[r2SCAN meta-GGA] Sr2CuAg [Amm2]: CIE L* = 83, CIELAB a* (+ red, − green) = 0.00, b* = 8, CIELAB chroma C* = 8
[HSE06 hybrid DFT] CuMgCoO4 [Imma]: computed minimum direct band gap = 2.48 eV
[r2SCAN+rVV10 shifted to the HSE06 gap] InNaK2Sb2 [Cmce, #64]: computed absorption onset energy minus bandgap = 0.12 eV, lowest photon energy with direct absorption coefficient α_dir ≥ 10 μm⁻¹ = 2.00 eV, direct optical absorption coefficient α at λ = 589 nm = 19 per μm, limiting efficiency of a 0.5-micrometre-thick solar cell based on the direct absorption spectrum = 29.5 %
[r2SCAN+rVV10 shifted to the HSE06 gap] Rb2ZnGeSe4 [I-42m]: lowest photon energy with direct absorption coefficient α_dir ≥ 1 μm⁻¹ = 3.28 eV, computed absorption onset energy minus bandgap = 0.62 eV, lowest photon energy with direct absorption coefficient α_dir ≥ 10 μm⁻¹ = 3.46 eV, direct optical absorption coefficient α at λ = 589 nm = 0.00 per μm, limiting efficiency of a 0.5-micrometre-thick solar cell based on the direct absorption spectrum = 1.9 %
[r2SCAN meta-GGA] NiPt5Zn6 [P2/m]: 3d-projected local density of states at the Fermi level per eV per nickel atom = 0.47, 5d-projected local density of states at the Fermi level per eV per platinum atom = 0.16, 3d-projected local density of states at the Fermi level per eV per zinc atom = 0.008
[r2SCAN meta-GGA] Ir4RaS8 [C2/m, #12]: electron effective mass along a direction 17° from [001] = 1.5 m₀, m_e* along b = 1.7 m₀, m_e* at 17° from the (100) plane normal = 2.6 m₀
[r2SCAN+U] K2LiVCl6 [Fm-3m]: ΔH_f = -1.9 eV/atom
[r2SCAN meta-GGA] MnIr3Al4 [Pmmm]: interband contribution to ε_2 at 3 eV = 13, interband contribution to ε_2 at 5 eV = 7.7